Relaxed structures from a DFT study of these cases:
- C on O's site with added H near the interface of amorphous HfO2 on amorphous InGaZn4O7
- C on O's site near the interface of amorphous HfO2 on amorphous InGaZn4O7

They can include metastable forms and reference structures, such as a clean host or a free molecule. Learned potentials proposed many of the starting structures, and made any amorphous part.

A periodic cell (CGa11HHf40In11O156Zn44, charge +1, net moment 2 μB), relaxed in r2SCAN:
264
Lattice="11 0 0 0 11 0 0 0 26.5684" pbc="T T T"
O 4.394 8.603 0.117
O 10.942 7.101 0.557
O 2.95 6.467 0.659
In 1.423 2.523 0.836
O 9.709 9.473 0.893
O 6.744 8.958 0.952
Zn 0.122 10.787 1.043
Zn 7.339 7.113 1.136
O 6.176 5.553 1.329
O 1.887 9.984 1.284
Zn 5.939 1.779 1.427
Zn 2.867 8.366 1.446
O 1.274 4.482 1.466
O 5.179 10.993 1.489
In 7.988 10.477 1.622
O 10.831 1.562 2.012
Zn 4.422 6.018 1.977
Zn 3.322 0.066 2.083
Zn 10.159 7.908 2.191
O 7.781 1.426 2.315
O 2.621 1.851 2.431
O 5.37 3.241 2.516
Zn 5.512 9.147 2.555
O 8.881 4.109 2.684
Zn 6.907 4.35 2.708
Ga 9.281 2.345 2.792
O 8.415 7.258 2.795
O 4.21 7.794 2.869
Zn 1.459 5.181 3.206
O 3.45 5.403 3.597
O 0.103 6.514 3.634
O 7.048 9.954 3.599
Zn 0.985 1.831 3.679
In 3.718 3.207 3.708
O 10.254 9.188 3.926
O 4.021 10.536 3.932
In 9.024 5.709 4.121
Zn 5.788 0.258 4.363
O 1.703 3.525 4.399
O 9.952 1.859 4.519
O 2.18 8.356 4.544
Zn 8.219 8.71 4.508
O 7.067 4.867 4.618
Ga 3.592 7.019 4.621
Ga 0.396 7.957 4.757
Zn 10.18 10.932 4.807
O 1.343 0.311 4.993
O 5.019 2.065 5.001
Ga 2.766 10.028 5.117
Zn 6.371 3.348 5.497
O 8.256 7.181 5.678
O 5.05 7.382 5.687
O 10.044 4.97 5.845
Zn 1.062 4.723 5.882
Zn 9.585 3.08 6.085
Zn 6.51 6.135 6.094
O 8.863 10.294 6.13
O 2.413 6.118 6.212
O 5.98 10.842 6.362
Ga 1.168 1.371 6.57
O 0.086 7.898 6.563
Zn 4.658 1.32 6.749
O 7.769 2.391 6.713
Zn 5.356 8.973 6.732
Ga 7.656 0.465 6.936
O 0.539 3.084 6.893
O 5.334 4.502 6.873
O 3.287 9.485 6.856
In 9.45 6.563 7.331
O 2.829 1.127 7.357
Zn 10.289 9.539 7.423
H 9.823 1.152 7.467
Zn 3.692 5.305 7.478
Zn 1.988 7.71 7.509
C 10.738 0.576 7.601
O 7.615 5.515 7.968
O 6.337 8.338 8.337
In 6.561 3.654 8.422
Ga 2.668 10.495 8.432
O 5.204 2.019 8.49
Zn 0.647 3.897 8.709
O 10.671 5.572 8.733
O 1.273 9.253 8.664
O 7.658 0.265 8.754
O 3.414 6.954 8.835
O 9.392 8.389 8.772
O 2.619 4.176 8.874
Zn 3.291 2.374 9.206
Zn 4.633 8.356 9.436
Ga 0.21 0.945 9.454
Zn 5.727 0.55 9.619
In 6.744 6.464 9.606
O 4.17 10.246 9.572
O 2.036 0.787 9.811
In 7.694 9.348 9.807
O 10.733 2.649 9.872
O 5.327 4.918 10.013
In 10.924 8.989 10.344
O 7.355 3.129 10.405
In 3.266 5.535 10.439
Zn 8.249 1.355 10.457
Ga 10.287 5.934 10.468
O 10.105 10.928 10.489
O 6.042 8.005 10.848
O 8.429 6.13 10.881
O 4.062 2.111 11.032
O 0.566 7.142 11.018
O 6.878 10.996 11.102
Zn 5.558 3.376 11.355
In 3.316 0.001 11.515
O 8.918 8.881 11.517
Zn 8.414 4.275 11.641
O 10.409 4.589 11.749
Zn 10.761 2.651 11.809
O 1.577 9.795 11.895
O 2.279 4.603 12.075
O 3.705 6.897 12.088
Zn 2.06 7.96 12.166
O 9.059 1.636 12.315
Zn 9.376 10.648 12.291
Zn 2.735 2.678 12.4
Zn 8.288 7.387 12.549
Ga 5.159 7.959 12.564
O 4.691 9.747 12.576
O 1.013 1.831 12.997
Zn 6.357 10.79 12.951
Zn 0.57 5.448 13.086
O 5.133 4.018 13.16
O 6.53 7.031 13.417
O 3.703 0.952 13.45
O 8.168 4.125 13.572
Zn 3.483 5.135 13.6
Zn 1.033 10.883 13.688
O 6.528 1.621 13.797
O 1.375 7.129 13.768
Ga 8.252 2.294 13.884
O 9.534 6.679 13.888
O 10.204 9.986 13.895
Zn 6.465 5.092 13.983
Zn 10.733 8.133 14.325
O 7.148 9.593 14.285
O 2.946 3.222 14.404
O 10.929 4.28 14.649
Zn 4.061 10.273 14.592
Hf 4.794 2.241 14.679
O 4.504 8.222 14.721
O 2.164 9.741 14.875
Hf 1.134 2.705 15.003
O 9.305 1.535 15.191
Hf 9.271 5.268 15.34
O 3.104 5.771 15.424
Hf 2.567 7.728 15.409
Hf 8.727 10.332 15.378
Hf 6.494 7.848 15.521
O 0.966 0.875 15.632
O 7.252 5.901 15.617
O 4.745 0.69 16.02
O 5.114 3.778 16.032
O 8.452 8.351 16.118
O 8.195 3.766 16.24
O 0.631 7.955 16.152
O 7.518 0.47 16.545
O 10.225 10.011 16.639
O 1.848 3.319 16.831
Hf 1.293 10.276 16.867
O 5.359 6.553 17.019
O 5.858 9.095 17.01
Hf 3.398 4.644 17.1
O 9.804 6.024 17.131
Hf 8.735 2.065 17.219
O 2.886 8.765 17.187
Hf 6.598 4.714 17.376
Hf 10.078 8.031 17.454
Hf 5.828 0.059 17.657
O 1.939 0.677 18.106
O 10.253 3.51 18.07
Hf 4.453 7.915 18.188
O 10.143 1.03 18.317
O 7.237 2.848 18.326
O 2.962 6.209 18.324
Hf 0.909 2.289 18.524
O 4.881 4.25 18.5
O 0.318 9.374 18.645
O 7.683 5.813 18.767
O 8.748 8.637 18.932
O 7.484 0.255 19.006
O 4.715 9.866 18.971
O 5.085 1.473 19.215
Hf 9.571 5.09 19.191
O 2.306 3.767 19.264
O 0.278 6.816 19.34
Hf 9.351 10.583 19.571
O 5.623 7.395 19.826
Hf 4.178 3.206 20.083
Hf 1.844 5.649 20.088
Hf 7.198 1.958 20.283
Hf 7.654 7.628 20.28
O 8.636 3.607 20.383
Hf 1.059 8.739 20.363
O 0.621 1.967 20.533
O 2.748 7.551 20.625
O 2.391 10.273 20.592
Hf 4.351 10.943 20.568
O 10.94 4.645 20.745
O 8.96 1.093 20.861
O 8.963 6.356 20.984
O 5.899 3.377 21.113
O 10.873 10.316 21.06
O 3.328 1.639 21.2
O 3.6 5.006 21.19
O 8.345 9.486 21.299
O 6.165 0.494 21.434
Hf 9.999 2.709 21.57
Hf 4.689 7.339 21.658
Hf 1.574 0.682 21.846
O 4.719 9.406 21.894
O 6.712 7.937 22.15
O 10.965 7.955 22.061
O 1.409 5.91 22.318
Hf 10.242 5.868 22.479
O 5.766 5.847 22.648
O 7.885 2.519 22.723
Hf 6.625 9.987 22.675
Hf 9.909 9.813 22.856
O 10.841 1.141 22.966
O 1.785 3.241 22.987
Hf 6.529 4.022 22.954
Hf 2.988 4.687 23.141
O 1.597 9.712 23.053
O 10.336 3.912 23.201
O 3.575 7.239 23.363
O 8.278 5.395 23.53
Hf 1.551 7.692 23.459
O 4.637 3.454 23.626
O 8.299 10.832 23.573
O 2.366 0.959 23.803
O 8.864 8.189 23.759
Hf 7.11 7.053 24.096
O 5.744 0.597 24.24
Hf 0.575 2.454 24.478
O 10.979 6.693 24.488
O 6.092 8.873 24.495
Hf 7.752 1.43 24.656
Hf 4.043 1.836 24.794
O 10.756 9.66 24.777
Zn 9.142 4.082 24.865
O 2.479 5.637 24.872
O 7.143 3.504 25.021
O 9.527 2.134 25.122
Hf 1.833 10.399 25.07
O 5.601 6.091 25.254
O 2.143 8.371 25.286
Hf 3.907 7.136 25.48
O 2.458 2.864 25.62
O 0.023 4.073 25.733
Hf 9.847 8.07 25.655
O 3.687 0.018 25.758
O 8.161 7.014 25.925
O 0.783 0.891 26.032
Hf 5.577 10.153 26.066
O 7.322 0.334 26.322
O 5.216 2.614 26.342
Zn 5.928 4.438 26.292
Hf 1.095 5.644 26.4

A periodic cell (CGa11HHf40In11O156Zn44, charge +4, net moment 1 μB), relaxed in r2SCAN:
264
Lattice="11 0 0 0 11 0 0 0 26.5684" pbc="T T T"
O 4.355 8.501 0.184
O 10.934 7.087 0.591
In 1.615 2.452 0.749
O 2.813 6.438 0.822
O 9.715 9.501 0.874
O 6.76 8.882 0.976
Zn 0.195 10.75 0.996
Zn 7.376 7.04 1.092
O 6.261 5.463 1.323
Zn 5.908 1.698 1.35
O 1.19 4.359 1.362
Zn 2.832 8.368 1.461
In 7.963 10.464 1.568
O 5.146 10.89 1.56
O 1.814 9.923 1.735
O 10.947 1.514 1.944
Zn 4.563 6.02 1.932
Zn 10.228 8.054 2.135
Zn 3.346 0.018 2.228
O 7.826 1.35 2.353
O 2.653 1.866 2.502
O 5.511 3.128 2.572
O 8.981 3.97 2.584
Zn 1.837 5.612 2.579
Zn 5.52 9.121 2.569
Ga 9.379 2.204 2.703
Zn 7.023 4.242 2.659
O 8.598 7.121 2.754
O 4.261 7.718 2.905
O 3.534 5.26 3.505
Zn 1.017 1.612 3.622
O 7.08 9.869 3.619
In 3.859 3.122 3.751
O 0.403 6.259 3.769
In 9.284 5.51 3.943
O 10.313 9.059 3.996
O 4.082 10.582 4.094
Zn 8.216 8.465 4.197
Zn 5.92 0.209 4.476
O 10.073 1.711 4.456
O 7.311 4.905 4.586
Ga 3.741 6.941 4.597
O 2.269 8.302 4.655
Ga 0.483 7.855 4.777
O 5.219 2.05 5.046
O 1.966 3.071 4.972
Zn 10.206 10.785 4.984
O 1.338 0.232 5.219
Ga 2.791 9.991 5.18
Zn 1.179 4.926 5.346
Zn 6.535 3.386 5.413
O 10.244 4.699 5.736
O 5.18 7.429 5.676
O 8.401 7.321 5.756
Zn 9.617 2.87 5.981
O 2.686 5.961 5.958
Zn 6.636 6.16 6.01
Ga 1.748 1.763 6.254
O 8.984 10.489 6.436
O 0.33 7.436 6.546
O 6.128 10.898 6.515
O 7.873 2.462 6.783
O 5.45 4.493 6.767
Zn 5.276 9.042 6.762
Zn 5.003 1.497 6.878
O 3.277 9.48 6.949
Zn 8.305 8.808 7.098
Ga 7.741 0.617 7.194
O 0.241 2.338 7.244
In 9.707 6.236 7.225
Zn 2.161 7.542 7.172
O 3.128 1.351 7.361
Zn 3.793 5.194 7.37
H 0.046 1.559 7.809
O 7.707 5.598 7.806
C 0.933 10.56 8.135
O 6.576 8.629 8.18
O 0.342 9.53 8.184
In 6.717 3.866 8.387
Ga 2.975 10.777 8.432
O 3.35 6.863 8.548
O 5.484 2.176 8.626
O 9.063 7.81 8.636
O 2.618 4.173 8.79
O 10.682 5.263 8.801
Zn 0.709 3.658 8.904
O 7.96 0.38 9.026
Zn 3.622 2.581 9.26
In 7.067 6.846 9.401
O 4.336 10.094 9.517
Zn 4.266 8.177 9.604
O 5.51 5.276 9.897
O 2.619 1 9.989
In 10.001 9.025 9.971
In 6.723 9.897 9.962
Zn 9.097 1.607 10.082
O 10.972 2.312 10.056
O 7.715 3.199 10.246
In 3.148 5.615 10.306
Ga 10.293 6.043 10.396
Zn 6.178 1.966 10.508
O 10.412 10.905 10.629
O 0.269 7.567 10.7
O 5.925 8.062 10.766
Ga 1.012 0.788 10.893
O 8.459 6.259 10.903
O 4.397 2.802 11.069
O 3.443 7.501 11.301
O 8.389 9.267 11.347
O 6.095 0.301 11.357
Zn 5.442 4.357 11.542
In 3.912 10.952 11.54
Zn 8.404 4.425 11.647
O 10.495 4.762 11.717
Zn 1.73 8.291 11.854
O 1.875 10.242 11.858
Zn 10.679 2.898 11.991
O 2.463 4.787 12.114
O 9.069 1.732 12.344
Zn 9.293 10.758 12.31
Zn 2.914 2.775 12.376
Zn 8.195 7.613 12.419
Ga 4.937 7.866 12.541
O 1.151 1.789 12.556
Zn 0.752 5.47 13.057
O 4.825 9.656 13.058
O 3.933 1.136 13.312
Zn 6.424 10.924 13.25
O 5.235 4.251 13.393
O 1.228 7.303 13.441
O 6.541 7.264 13.389
O 8.197 4.263 13.556
Zn 1.171 10.936 13.692
O 10.327 10.089 13.802
Zn 3.528 5.211 13.928
O 9.255 6.867 13.929
O 6.641 1.754 14.004
Ga 8.335 2.446 13.956
O 4.006 7.124 13.989
Zn 6.561 5.385 14.094
Zn 10.62 8.183 14.215
O 2.932 3.258 14.35
O 7.577 9.772 14.253
O 10.931 4.348 14.543
Zn 3.96 10.565 14.632
Hf 4.873 2.406 14.745
O 2.275 9.7 14.811
O 9.484 1.685 15.23
Hf 1.193 2.844 15.153
Hf 2.42 7.602 15.207
Hf 9.282 5.372 15.335
Hf 6.983 8.12 15.391
O 1.211 0.915 15.453
Hf 9.089 10.543 15.477
O 2.634 5.668 15.724
O 7.27 6.105 15.752
O 0.521 7.718 15.924
O 4.763 0.762 16
O 5.005 3.807 16.152
O 8.146 3.854 16.173
O 8.705 8.539 16.206
O 7.656 0.484 16.586
O 5.86 9.032 16.749
O 10.58 10.026 16.658
O 1.802 3.321 16.914
O 2.991 8.639 16.925
Hf 1.562 10.285 16.853
O 5.065 6.282 17.099
O 9.774 6.019 17.165
Hf 8.74 2.209 17.251
Hf 6.522 4.75 17.425
Hf 3.333 4.791 17.403
Hf 5.862 0.072 17.633
Hf 10.352 7.956 17.553
O 1.957 0.745 18.083
O 10.213 3.526 18.08
Hf 4.435 7.843 18.105
O 10.071 1.012 18.311
O 7.2 2.857 18.317
O 0.838 9.101 18.504
Hf 0.837 2.285 18.579
O 4.886 4.243 18.649
O 2.949 6.361 18.675
O 7.623 5.857 18.769
O 4.694 9.86 18.816
O 8.923 8.618 18.962
O 7.357 0.192 19.056
O 5.077 1.459 19.186
Hf 9.514 5.144 19.228
O 2.255 3.846 19.265
O 0.17 6.704 19.308
Hf 9.209 10.613 19.603
O 5.568 7.442 19.831
Hf 4.123 3.203 20.172
Hf 7.111 1.966 20.318
Hf 1.712 5.598 20.312
Hf 7.626 7.665 20.275
O 8.581 3.596 20.383
Hf 1.059 8.772 20.429
O 0.53 1.945 20.524
Hf 4.331 10.912 20.494
O 2.373 10.284 20.59
O 10.846 4.632 20.809
O 8.872 1.095 20.883
O 8.872 6.35 20.997
O 10.784 10.268 20.968
O 3.296 1.601 21.134
O 2.525 7.479 21.084
O 5.845 3.36 21.163
O 8.249 9.489 21.276
O 3.451 4.843 21.374
O 6.081 0.494 21.452
Hf 9.917 2.716 21.591
Hf 4.667 7.282 21.706
O 4.689 9.367 21.82
Hf 1.547 0.72 21.858
O 10.908 7.836 22.046
O 6.676 7.908 22.176
O 1.299 5.701 22.49
Hf 10.08 5.876 22.58
O 7.81 2.477 22.726
O 5.729 5.816 22.686
Hf 6.545 9.967 22.681
O 1.54 2.928 22.825
Hf 9.892 9.777 22.848
O 1.416 9.632 22.943
O 10.771 0.994 22.992
Hf 6.459 3.987 23.028
O 10.189 3.851 23.254
Hf 2.751 4.347 23.274
Hf 1.602 7.591 23.347
O 8.205 5.391 23.534
O 3.648 7.321 23.469
O 4.545 3.351 23.629
O 8.243 10.758 23.583
O 2.536 0.758 23.686
O 8.875 8.108 23.734
Hf 7.052 7.023 24.114
O 5.678 0.521 24.257
Hf 0.336 2.38 24.503
O 10.973 6.669 24.523
O 6.066 8.85 24.529
Hf 7.701 1.393 24.633
Hf 4.054 1.717 24.831
O 10.696 9.685 24.788
O 2.457 5.583 24.916
Hf 1.792 10.332 24.913
O 7.062 3.443 25.028
Zn 8.987 4.064 24.957
O 9.451 1.979 25.216
O 2.095 8.343 25.235
O 2.286 2.901 25.337
O 5.556 6.046 25.315
Hf 3.849 7.058 25.506
Hf 9.847 8.052 25.623
O 10.835 4.07 25.709
O 3.6 10.912 25.83
O 8.175 6.984 25.909
O 0.869 0.833 26.018
Hf 5.501 10.078 26.095
Zn 5.806 4.298 26.298
Hf 0.95 5.585 26.296
O 7.16 0.374 26.37
O 4.884 2.561 26.446

A periodic cell (CGa11HHf40In11O156Zn44, charge +3), relaxed in r2SCAN:
264
Lattice="11 0 0 0 11 0 0 0 26.5684" pbc="T T T"
O 4.374 8.547 0.142
O 10.976 7.064 0.531
O 2.936 6.425 0.641
In 1.551 2.439 0.838
O 9.742 9.431 0.921
O 6.753 8.901 0.963
Zn 7.322 7.053 1.063
Zn 0.19 10.725 1.06
O 6.183 5.495 1.313
Zn 5.911 1.716 1.432
O 1.312 4.399 1.444
Zn 2.828 8.298 1.422
In 7.992 10.443 1.564
O 5.159 10.908 1.555
O 1.822 9.862 1.672
Zn 4.43 5.987 1.919
O 10.916 1.498 2.034
Zn 10.261 7.891 2.159
Zn 3.334 10.96 2.201
O 7.811 1.344 2.317
O 2.668 1.77 2.475
Zn 5.502 9.114 2.542
O 5.493 3.146 2.642
O 8.933 3.992 2.592
Ga 9.332 2.226 2.743
Zn 6.969 4.314 2.65
O 8.497 7.134 2.73
O 4.211 7.749 2.883
Zn 1.531 5.104 3.181
O 3.506 5.323 3.539
O 0.175 6.492 3.6
O 7.03 9.898 3.624
Zn 1.004 1.698 3.732
In 3.768 3.134 3.709
In 9.196 5.552 3.95
O 10.203 9.11 4.033
O 4.026 10.538 4.106
Zn 8.172 8.479 4.169
O 1.729 3.414 4.39
Zn 5.832 0.198 4.486
O 9.921 1.746 4.519
O 7.222 4.931 4.586
Ga 3.637 6.949 4.564
O 2.2 8.292 4.721
Ga 0.389 7.9 4.813
Zn 9.982 10.83 4.88
O 5.1 2.055 5.053
O 1.256 0.25 5.182
Ga 2.712 10.01 5.192
Zn 6.418 3.403 5.371
O 10.104 4.844 5.739
O 5.028 7.399 5.724
O 8.266 7.38 5.781
Zn 1.107 4.505 5.875
Zn 9.567 2.965 6.038
O 2.475 5.892 6.038
Zn 6.553 6.184 6.002
O 8.839 10.55 6.433
O 5.995 10.905 6.544
O 0.218 7.68 6.628
Ga 1.196 1.247 6.779
Zn 4.784 1.487 6.841
O 7.785 2.511 6.796
O 5.393 4.532 6.763
Zn 5.201 9.023 6.767
O 0.411 2.872 6.963
O 3.194 9.476 6.989
Zn 8.189 8.859 7.097
Ga 7.591 0.676 7.202
In 9.651 6.334 7.226
Zn 2.077 7.528 7.178
O 2.945 1.215 7.42
Zn 3.735 5.226 7.367
O 7.676 5.622 7.837
H 10.238 10.704 8.012
C 0.326 10.851 7.959
O 6.499 8.607 8.216
In 6.655 3.865 8.347
Ga 3.017 10.664 8.495
O 5.386 2.169 8.568
O 3.293 6.871 8.571
O 9.064 7.937 8.635
O 1.03 10.034 8.603
Zn 0.634 3.629 8.813
O 2.583 4.16 8.83
O 10.665 5.304 8.764
O 7.861 0.423 9.038
Zn 3.523 2.53 9.253
In 7.048 6.821 9.431
Zn 4.296 8.101 9.638
O 4.332 10.019 9.602
O 5.47 5.254 9.895
O 2.575 0.894 9.99
O 10.956 2.273 10.022
In 10.1 8.987 10.024
In 6.757 9.846 10.008
Zn 9.069 1.614 10.065
O 7.649 3.181 10.216
In 3.11 5.593 10.312
Zn 6.144 1.866 10.397
Ga 10.297 6.007 10.388
O 10.37 10.895 10.649
O 0.324 7.501 10.726
O 5.944 8.025 10.818
Ga 0.983 0.754 10.917
O 8.47 6.247 10.9
O 4.354 2.697 11.05
O 3.465 7.451 11.348
O 6.096 0.263 11.38
O 8.422 9.215 11.368
Zn 5.417 4.25 11.489
Zn 8.389 4.389 11.596
In 3.897 10.938 11.581
O 10.499 4.721 11.687
Zn 1.769 8.249 11.908
O 1.832 10.206 11.897
Zn 10.657 2.866 11.975
O 2.455 4.773 12.137
O 9.048 1.704 12.325
Zn 9.259 10.743 12.319
Zn 2.896 2.766 12.378
Zn 8.206 7.588 12.478
O 1.133 1.774 12.567
Ga 4.952 7.846 12.581
Zn 0.721 5.455 13.05
O 4.779 9.637 13.08
O 3.921 1.127 13.342
Zn 6.401 10.871 13.283
O 5.207 4.213 13.35
O 6.545 7.214 13.43
O 8.2 4.199 13.498
O 1.257 7.265 13.493
Zn 1.115 10.846 13.703
O 10.251 10.026 13.822
Zn 3.519 5.212 13.912
O 9.37 6.759 13.855
O 6.623 1.72 14.004
Ga 8.327 2.396 13.962
Zn 6.585 5.312 14.005
O 4.038 7.121 14.053
Zn 10.627 8.14 14.243
O 7.434 9.649 14.321
O 2.916 3.24 14.354
O 10.934 4.245 14.481
Hf 4.867 2.424 14.729
Zn 3.95 10.582 14.69
O 2.284 9.676 14.818
Hf 1.17 2.748 15.097
O 9.456 1.588 15.215
Hf 9.307 5.297 15.285
Hf 2.442 7.602 15.257
O 1.15 0.831 15.437
Hf 6.787 7.965 15.534
Hf 8.951 10.431 15.477
O 2.634 5.654 15.724
O 7.342 5.972 15.659
O 4.721 0.843 16.031
O 0.545 7.814 15.97
O 8.168 3.764 16.117
O 4.972 3.894 16.115
O 8.572 8.421 16.233
O 7.607 0.487 16.573
O 10.443 9.985 16.691
O 5.775 9.204 16.756
Hf 1.459 10.229 16.848
O 1.766 3.251 16.87
O 5.404 6.63 16.952
O 2.966 8.668 16.968
O 9.806 5.979 17.083
Hf 8.735 2.159 17.246
Hf 3.269 4.678 17.346
Hf 6.57 4.78 17.38
Hf 5.837 0.126 17.638
Hf 10.285 7.921 17.558
O 1.913 0.696 18.052
O 10.22 3.501 18.06
Hf 4.468 7.917 18.111
O 10.094 1.007 18.325
O 7.22 2.906 18.304
O 3.014 6.323 18.533
O 0.754 9.105 18.544
Hf 0.829 2.255 18.578
O 4.904 4.356 18.578
O 7.673 5.855 18.724
O 4.7 9.908 18.87
O 7.386 0.273 19.039
O 8.896 8.636 18.961
O 5.075 1.526 19.184
O 2.281 3.849 19.2
Hf 9.541 5.113 19.207
O 0.156 6.643 19.213
Hf 9.218 10.622 19.62
O 5.606 7.463 19.808
Hf 4.178 3.262 20.128
Hf 1.74 5.652 20.219
Hf 7.152 2.011 20.331
Hf 7.65 7.683 20.29
O 8.611 3.614 20.384
O 0.563 1.996 20.541
Hf 1.107 8.87 20.458
Hf 4.354 10.986 20.524
O 2.39 10.385 20.611
O 10.879 4.643 20.794
O 8.9 1.124 20.887
O 2.595 7.529 20.899
O 8.904 6.364 20.974
O 10.793 10.335 20.989
O 5.874 3.418 21.146
O 3.328 1.698 21.152
O 3.49 4.913 21.285
O 8.263 9.519 21.271
O 6.11 0.546 21.456
Hf 9.939 2.741 21.622
Hf 4.683 7.329 21.674
O 4.706 9.42 21.818
Hf 1.579 0.804 21.898
O 10.94 7.894 22.014
O 6.689 7.954 22.168
O 1.345 5.786 22.391
Hf 10.13 5.898 22.548
O 5.744 5.85 22.632
O 7.834 2.526 22.705
Hf 6.559 10.013 22.697
O 1.613 3.01 22.886
Hf 9.911 9.823 22.864
O 10.801 1.077 23
Hf 6.495 4.037 23.032
O 1.445 9.68 22.95
Hf 2.823 4.461 23.192
O 10.243 3.906 23.264
O 3.622 7.332 23.394
Hf 1.582 7.629 23.377
O 8.232 5.43 23.503
O 4.572 3.413 23.649
O 8.266 10.822 23.561
O 2.518 0.83 23.735
O 8.883 8.169 23.731
Hf 7.088 7.061 24.093
O 5.694 0.562 24.261
O 10.983 6.697 24.467
O 6.061 8.874 24.511
Hf 0.406 2.433 24.551
Hf 7.724 1.433 24.66
O 2.459 5.629 24.827
O 10.716 9.696 24.791
Hf 4.062 1.795 24.882
O 7.122 3.496 25.017
Zn 9.054 4.114 24.963
Hf 1.81 10.374 24.952
O 9.484 2.037 25.198
O 2.125 8.38 25.227
O 5.601 6.064 25.256
O 2.325 2.9 25.48
Hf 3.905 7.106 25.455
Hf 9.875 8.051 25.627
O 10.906 4.093 25.756
O 3.616 10.968 25.838
O 8.189 7.001 25.899
O 0.839 0.835 26.057
Hf 5.519 10.123 26.091
O 7.241 0.333 26.334
Zn 5.852 4.337 26.284
Hf 1.09 5.582 26.382
O 5.01 2.568 26.453
